First-principles data

According to DFT (r2SCAN), MoWBC2 (Imm2) (1/1 superlattice) (remark: doubtful: the cells may differ in a second way, such as a distortion that only some of them made, so their differences needn't come from the stated change) has an average distance between W and its 8 nearest neighbours of 2.302 Å and an average distance between Mo and its 8 nearest neighbours of 2.318 Å.
At the DFT (r2SCAN) level, ordered TaMo1.5W1.5 (Pmmm) (1/1 superlattice) shows an average distance between W and its 8 nearest neighbours of 2.762 Å.
According to DFT (r2SCAN), TaWAs2 (P21/c) (2/2 superlattice) has an average distance between W and its 8 nearest neighbours of 2.671 Å and an average distance between Ta and its 8 nearest neighbours of 2.721 Å.
According to DFT (r2SCAN), ordered Mo0.5W0.5Cr5 (Pmmm) (1/1 superlattice) has an average distance between W and its 8 nearest neighbours of 2.536 Å.
According to DFT (r2SCAN), TiWRu6Al4 (Pmmm) (1 + 1 superlattice) has an average distance between W and its 8 nearest neighbours of 2.606 Å.